Compound, Space group, System, Theory, Result
Al₄NP₃, Amm2, at 8 GPa, DFT-r2SCAN, lattice constant a 3.575 Å; lattice constant b 7.236 Å; lattice constant c 10.13 Å; density 2.723 g/cm³; mean distance to the nearest neighbour 2.101 Å; shortest distance from Al to its first shell of neighbours 1.932 Å
ordered Hf₀.₅Zr₀.₅Mo, P4/mmm, on the lattice of HfTaMo2, DFT-r2SCAN, "resistivity times mean free path, ρλ (in the basal plane) 4.287 10⁻¹⁶ Ω m²; resistivity times mean free path, ρλ (along c) 4.194 10⁻¹⁶ Ω m²"